Computed values

When NiO (P63/mmc) is calculated with DFT-r2SCAN, the net magnetic moment μ is 0.0 Bohr magnetons per atom.

We ran DFT-r2SCAN on tetragonal AsCoNdO (P4/nmm, tetragonal) (remark: 4f moments left out; the magnetic order is undecided) and found that its net magnetic moment μ is 0.1 Bohr magnetons per atom.

When orthorhombic Cu2FO2Rh (Pnma, orthorhombic) is calculated with DFT-r2SCAN, the computed E_g is 0.9 eV.

We ran r2SCAN+rVV10 on tetragonal titanium telluride (Ti4Te5) (I4/mmm, tetragonal) and found that its heat of formation is -0.7 eV per atom.

When triclinic AsHfLaO6 (P-1, triclinic) is calculated with r2SCAN+rVV10, the ρ is 6.90 g cm⁻³, the formation energy ΔE_cp relative to the most competing phases is 112 meV/atom and the atomisation energy per atom is 6.40 eV per atom.

When triclinic B12H9Mg (P1, triclinic) is calculated with DFT-r2SCAN, the net magnetic moment μ is 0.0 Bohr magnetons per atom.

When triclinic manganese gallium oxide (MnGa3O6) (P1, triclinic) is calculated with r2SCAN+U, the net magnetic moment μ is 0.0 Bohr magnetons per atom.

We ran DFT-r2SCAN on monoclinic Fe3Li5O15Ti2Zr2 (C2/c, monoclinic) and found that its net magnetic moment μ is 0.0 Bohr magnetons per atom.

We ran DFT-r2SCAN on a (103)-oriented surface of tetragonal intermetallic NbV3Mn6 (P4/mmm, tetragonal) and found that its electron work function is 4.0 eV.

When tetragonal intermetallic Fe6CoPt2 (I4/mmm, tetragonal) (u: 6.2, double counting: fixed, bands: r2scan, kelvin: 600) is calculated with r2SCAN+DMFT at 600 K with U = 6.2 eV and a fixed double counting, the share of the density of states projected onto magnetic ions at the poorer gap edge in dynamical mean-field theory (0 if there is no gap or a wide band sets it) is 0.00 %.

When orthorhombic silver gallium tin oxide (AgGaSnO2) (Pca21, orthorhombic) is calculated with r2SCAN+rVV10, the ρ is 7.45 g cm⁻³, the formation energy ΔE_cp relative to the most competing phases is 53 meV/atom, the atomisation energy per atom is 4.39 eV per atom and the DOS(E_F) is 0.08 per eV per atom.

We ran r2SCAN+U on K4Fe3BO8 (Cc) and found that its bulk modulus B is 61 GPa.